1. a-InGaZnO₄ cooled at a rate of 3 × 10¹² K/s, In atom (bonded to 6 O; 3.36 Å from the defect) at interstitial H (charge -1; as H on metal; nearest metals Zn at 1.6 Å, In at 1.8 Å, In at 3.4 Å, In at 3.4 Å and Zn at 3.4 Å): HSE06 on r2SCAN geometries (remark: such values missed their lab check, which had only other elements; a learned potential made the glass; usually not the lowest form at this charge; includes a lasting rearrangement of the glass; the sign means little, as η is near 1) nuclear quadrupole interaction constant C_Q(¹¹⁵In) -221 MHz